compound & space group & case & functional & remark & result \\
\hline
Pt atom inserted into amorphous Ta50N32O18 & - & largest-void insertion with ionic relaxation, mean of the per-site values & r2SCAN & a learned potential made the glass & Bader charge of Pt at the transition state of the easiest hop -0.98 e; atomic volume of Pt from Bader analysis, saddle point of the easiest hop 23.9 Å³; local moment on the Pt atom at the top of the lowest migration barrier 0 μB; first-neighbor distance of Pt at the saddle of the hop with the lowest activation energy 2.22 Å \\
NiSi2 & Fm-3m & Pt migration by the interstitial mechanism & r2SCAN & - & Bader atomic charge of platinum in the transition-state configuration -1.66 e; m_Pt at the TS 0 μB; saddle-point relaxation volume 20.7 Å³; shortest Pt-Si interatomic distance at the saddle point 2.28 Å; shortest Pt-Ni interatomic distance at the saddle point 2.50 Å \\
an extra Pt atom in amorphous Ta50C25N25 & - & relaxed from the largest voids, mean over sites & r2SCAN & a learned potential made the glass & electrons lost by Pt at its resting site (Bader analysis) -0.89 e; Bader volume of Pt at rest 19.7 Å³; magnetic moment on Pt at its relaxed site 0 μB; distance from Pt to its nearest neighbor at rest 2.18 Å \\
Ni3Si & Pm-3m, no. 221 & vacancy-mediated platinum diffusion, substituting for Ni, as a complex with a vacant Ni site & r2SCAN & - & Bader atomic charge of platinum in the transition-state configuration -1.02 e; m_Pt at the TS 0.03 μB; saddle-point relaxation volume 5.1 Å³; shortest Pt-Ni interatomic distance at the saddle point 2.50 Å; shortest Pt-Si interatomic distance at the saddle point 2.50 Å \\
Pt(111), with a quarter layer of O in fcc hollows (2×2) & - & surface Pt atom (bonded to 9 Pt, and to C of the adsorbate; 1.0 Å below the adsorbate-free surface's top heavy atom; one of 2 alike) beside the adsorbed product of the step Ru(dmbd)(CO)3 → C9H9O3Ru* + H* (Ru(dmbd)(CO)3 dissociates at a C-H bond of one of the diene's methyls; dmbd = 2,3-dimethylbutadiene), coverage 0.94 per nm² & r²SCAN on r²SCAN+rVV10 geometries & the program warned about the relaxation's electronic state; the product may have lower forms & net Bader charge of the platinum atom in the ground state 0.03 e; net Bader charge of the core-ionized platinum atom, core-hole charge included 0.10 e \\